First-principles data

formula & space group & method & net moment [μB/atom] \\
\hline
CuCoMnO4 & C2221, orthorhombic & r2SCAN+U & 0.00 \\